Computed values

At the r²SCAN and HSE06 level, Gd3Ga5O12 garnet shows a highest infrared-active longitudinal optical mode frequency of 707 cm-1.
According to r²SCAN+U, åkermanite-type Ba2CoGe2O7 (at 300 K) has an a-axis phonon thermal conductivity κph of 2.3 W/m-K, a lattice thermal conductivity along the b axis of 2.3 W/m-K and a lattice thermal conductivity along the c axis of 1.9 W/m-K.
According to r²SCAN+rVV10, BaMgS2 [Pnma] (remark: without LO-TO splitting) has a top zone-centre optical mode of 426 cm-1.
According to r2SCAN, NaY(CO3)F2 [Pnma, No. 62] has a constant-volume specific heat capacity at 298 K of 0.692 J/g·K.
At the r2SCAN level, Ba2OsH6 [Fm-3m, No. 225] (at 300 K) shows a 50% quantile of the κL-weighted phonon frequency distribution for a 100 nm grain size of 65 cm-1 and a 90% quantile of the κL-weighted phonon frequency distribution for a 100 nm grain size of 104 cm-1.
At the r2SCAN level, Al2CS [I-42d, No. 122] (at 600 K) shows a κL of 28 W/m-K, a lattice thermal conductivity without isotope scattering of 28 W/m-K, a phonon thermal conductivity for a grain size of 100 nm of 17 W/m-K, a thermal diffusivity due to phonons of 11 mm²/s, an isochoric volumetric heat capacity of 2.48 MJ/(m³ K) and a specific-heat-weighted anharmonic phonon linewidth in percent of frequency of 0.81.
At the r²SCAN + spin-orbit coupling level, holes in Na2Sb2(C2O4)F6 [C2/c] shows a 900 K Seebeck coefficient when doped to 1e+18 carriers per cubic centimeter of 782 μV K⁻¹, a 900 K Seebeck coefficient when doped to 1e+19 carriers per cubic centimeter of 584 μV K⁻¹, a 900 K Seebeck coefficient when doped to 1e+20 carriers per cubic centimeter of 386 μV K⁻¹ and a 900 K Seebeck coefficient when doped to 1e+21 carriers per cubic centimeter of 191 μV K⁻¹.
At the r2SCAN level, Nb6Co16Si7 [Fm-3m, No. 225] shows a maximum phonon frequency of 484 cm-1, an average phonon frequency of 250 cm-1, a Debye temperature from the mean phonon frequency of 480 K, a largest frequency gap in the phonon band structure of 34 cm-1, a vibrational zero-point energy of 46.6 meV atom⁻¹ and a constant-volume specific heat capacity at 298 K of 0.373 J/g·K.
At the r²SCAN+rVV10 level, Ba4P2S [Fd-3m, No. 227] shows a constant-volume specific heat capacity at 298 K of 0.262 J/g·K.
At the r²SCAN and r²SCAN+rVV10 level, C7H6N4Zn [C2/c, No. 15] shows a static k value of 3.0.
According to r²SCAN+rVV10, BiAl2Te4 [P4/nnc] has an axial strain εa (%) at a volume strain of 1% of 0.41 and a per cent change in c-axis length for a unit-cell volume change of 1 per cent of 0.18.
At the r2SCAN level, KLaSi(CN2)4 [P21212, No. 18] (remark: without LO-TO splitting) shows a top zone-centre optical mode of 2286 cm-1.